## Cs2RbIrF6 in I4/m
DFT-HSE06 results
remark: doubtful: it includes the strain energy of another functional's geometry
energy of formation: -2.43 eV per atom

## Ni2BiCuIn8 in P422
DFT-PBEsol results
energy of formation: -0.01 eV per atom

## cubic AuNi₄Hf in F4̄3m, #216
AM05 results
energy of formation: -0.48 eV per atom

## triclinic HgCu₂SiS₂TeSe in P1, #1
DFT (LDA) results
remark: doubtful: it includes the strain energy of another functional's geometry
energy of formation: -0.31 eV per atom

## trigonal BiSnAu in P3m1, #156
DFT-r2SCAN results
remark: doubtful: it includes the strain energy of another functional's geometry
energy of formation: -0.01 eV per atom

## tetragonal Pd₂W₃ in I4/mmm, #139
DFT-HSE06 results
remark: doubtful: it includes the strain energy of another functional's geometry
energy of formation: 0.15 eV per atom

## tetragonal SnNi₃ in I4/mmm, #139
RPA@PBEsol results
remark: doubtful: it includes the strain energy of another functional's geometry
energy of formation: -0.20 eV per atom
experiment: SnNi3 (LT, P63/mmc): formation enthalpy = -99.6 kJ/mol, or -0.258 eV/atom (298 K, nominal composition Ni0.74Sn0.26, tin solution calorimetry)

## trigonal ordered In₀.₅Ga₀.₅Se in P3m1, #156
MACE-MPA-0+D3(BJ) (machine-learned potential) results
energy of formation: -0.53 eV per atom

## TaMo2PtSe8 in P2/m
DFT-HSE06 results
remark: doubtful: it includes the strain energy of another functional's geometry
energy of formation: -0.46 eV per atom

## cubic InCo₂Mn in Fm3̄m, #225
DFT-PBEsol results
energy of formation: 0.06 eV per atom

## orthorhombic In₂NiIr₂Zr₃Mg in Amm2, #38
DFT-PBEsol results
energy of formation: -0.58 eV per atom

## trigonal GaCrVC in P3̄m1, #164
DFT (LDA) results
energy of formation: -0.41 eV per atom